DFT results

We ran r2SCAN+D3(BJ) on AgNCO in Cmcm and found that its atomic volume is 14.7 Å³/atom.
We ran AM05 on trigonal Ga4N3As in P3m1, No. 156 (+3% equibiaxial strain in (10-10)) and found that its D(E) averaged from about 0.2 eV below to about 0.2 eV above EF is 0.110 states/eV per atom.
We ran LDA on trigonal PtSi4C4Sn in P3m1, No. 156 (+1.5% biaxial strain in (11-20), no Poisson relaxation) and found that its calculated band-gap energy is 0.00 eV.
When Nb8Cu2AlIn in P422 is calculated with SCAN, the D(E) averaged from about 0.4 eV below to about 0.4 eV above EF is 0.822 states/eV per atom.
When Mg4RhPd2Au in R-3m (+1% uniaxial strain along [0001]) is calculated with HSE06, the atomic volume is 16.0 Å³/atom.
When rhombohedral Sn2ZrSiO6 in R3, No. 146 is calculated with HSE06, the calculated band-gap energy is 2.88 eV.
We ran rVV10 on N in P63/mmc (at 1 GPa) and found that its lowest zone-center optical phonon frequency (negative if imaginary) is -72.40 1/cm.
We ran N12 on tetragonal Ni2ZnGe in P4/mmm, No. 123 and found that its D(E) averaged from about 0.2 eV below to about 0.2 eV above EF is 0.420 states/eV per atom and its mean carrier speed at the Fermi energy is 6.110 10⁵ m/s.